Computed values

Q: What does RPBE give for an ordered alloy with Ga on 1 of 16 Si sites in Si (space group Fd-3m) (neutral Si15Ga cell of symmetry F-43m, in shear on (111) along [11-2], other stresses relaxed) (remark: not checked against measurements; earlier instabilities weren't tested)?
A: The ideal shear strength (first maximum of the true stress) is 7.03 GPa, the engineering shear strain γm corresponding to the stress maximum is 31.5 % and the change in ideal shear strength relative to the pure host is -10.0 %.